DFT results

amorphous InGaZnO4 with 6.9 OH groups/nm², surface In atom (bonded to 4 O, and to O of the adsorbate; 1.4 Å below the adsorbate-free surface's top heavy atom) beside reacted CO2 (turned into CHO3 (with OH from the slab, on In and Zn)), coverage 0.86 per nm² by HSE06 ΔSCF on r²SCAN+rVV10 geometries (remark: its lab check passed, but had no case like this; one small patch, and a learned potential made the glass; the surface is metastable, as it has a lower form; its calibration, in a metal, may not carry over; other products may be lower) → EB(In 3d5/2) (adsorbate-free surface E_vac = 0, calibrated to one experimental line) 449.94 eV
hydroxylated bixbyite In2O3(111), with 3.4 bridging OH per nm², surface In atom (bonded to 5 O, and to N of the adsorbate; 1.0 Å below the adsorbate-free surface's top heavy atom) beside the adsorbed product of the step O-H* + Hf(NEtMe)4 → O-Hf(NEtMe)3* + HNEtMe, coverage 0.56 per nm² by r²SCAN ΔSCF on r²SCAN+rVV10 geometries (remark: its lab check passed, but had no case like this; its calibration, in a metal, may not carry over; the product may have lower forms) → EB(In 3d5/2) (adsorbate-free surface E_vac = 0, calibrated to one experimental line) 448.25 eV